DFT results

Within HSE06, SnGe4S4Se [Cm] is found to have a computed largest spacing between adjacent energy levels near the Fermi level of 0.414 eV and a computed HOMO-LUMO gap of 0.414 eV.
a (11-20)-oriented Nb2GaC surface [#166] (7.8 Å film) was studied in PBEsol, where its E_surf equals 2.6 J/m².
An Au-on-Mn substitution in Mg2MnO3 [#71] (1 in 6) was studied in PBEsol (remark: doubtful: it relaxed to a cell whose proportions differ from the given one's by over 8%), where its net spin magnetisation per cell equals 4 μ_B and its largest on-site spin moment equals 4.172 μ_B.
A Ga-on-Ge substitution in VWGeSi3 [#99] (1 in 4) was studied in PBEsol+DMFT, where its largest paramagnetic-state d-shell local moment at long times equals 0.166 μ_B and its maximum equal-time d-shell moment equals 1.827 μ_B.
A Ta-on-Nb substitution in Ti2NbZn [#123] (1 in 8) was studied in r²SCAN+SOC, where its DOS near E_F (about ±0.4 eV) equals 0.950 states/eV per atom.
Within LAK, HfTiZr6Pd4 [#107] is found to have a DOS near E_F (about ±0.4 eV) of 0.672 states/eV per atom.
Within r2SCAN, a (1 0 0)-oriented CsAlH2 surface [#63] (8.9 Å film) is found to have an ionization potential of 2.3 eV.
Within r2SCAN, CaCoC [#129] is found to have a DOS near E_F (about ±0.4 eV) of 0.392 states/eV per atom.
A Bi-on-Cd substitution (site 1 of 3) in ordered Cd0.375Hg0.625Se [#6] (1 in 6) was studied in r2SCAN, where its substitutional energy equals 1.9 eV.
Within MACE-MPA-0 (machine-learned potential), Zr5Sc3Si [Fmm2] is found to have a bulk modulus B of 81 GPa.
V substituting for Cr in SrCrO4 [I41/a] (25% V) was studied in HSE06, where its a-axis lattice constant equals 5.223 Å, its lattice parameter c equals 12.36 Å, its mean dopant-site bond length (CN = 4) equals 1.698 Å and its lattice volume change on a per-atom basis equals 0.856 %.
Sr2Al3Sn [R-3m] was studied in AM05, where its DOS near E_F (about ±0.4 eV) equals 0.428 states/eV per atom.
A neutral Pd vacancy defect (site 2 of 4) in Pd9AuIn2 [#123] (24-atom cell) was studied in r2SCAN, where its DOS near E_F (about ±0.4 eV) equals 0.748 states/eV per atom.
Within r2SCAN, a (11-20)-oriented YScPd2Ga2 surface [#164] (8.8 Å film) is found to have an E_surf of 1.6 J/m².
Pb8Te7Se [Fmm2] was studied in PET-OMAD-S (machine-learned potential), where its E_form equals -0.4 eV/atom.
A neutral Cl vacancy defect (next to 1 Cu and 1 Pd) in Cs2PdCuCl6 [#139] (30-atom cell) was studied in LDA, where its DOS near E_F (about ±0.4 eV) equals 0.323 states/eV per atom.
Within HSE06, Ti3Ru [#63] is found to have a DOS near E_F (about ±0.2 eV) of 0.650 states/eV per atom.
Within r2SCAN, LiBC [#187] is found to have a bulk modulus B of 158 GPa.
Within PBEsol, TiTaCo6 [Pmm2] is found to have a net spin moment of 0.6 μB/atom.
A Te-on-Se substitution (site 1 of 3) in Bi3AsSe3 [#11] (1 in 12) was studied in r2SCAN, where its a-axis lattice constant equals 8.549 Å, its cell parameter along the b axis equals 4.208 Å, its lattice parameter c equals 12.82 Å, its mean dopant-site bond length (CN = 3) equals 3.056 Å and its lattice volume change on a per-atom basis equals 1.097 %.
The (100) surface of TaAsO5 [P4/n] (13.3 Å film) was studied in OFR2, where its computed energy band gap equals 2.9 eV.
Within r²SCAN+SOC, a (1 1 0)-oriented YScRhPt surface [#99] (9.4 Å film) (remark: doubtful) is found to have a DOS near E_F (about ±0.2 eV) of 0.534 states/eV per atom.
Neutral antisite Pd on the Sc sublattice (11-fold site) in Sc5Pd2As [#69] (32-atom cell, from the pure elements) was studied in PBEsol, where its defect formation enthalpy ΔH_f equals 0.1 eV.
a (1 1 0)-oriented AuSn surface [#123] (9.7 Å film) was studied in PBEsol+D3(BJ), where its workfunction equals 4.4 eV.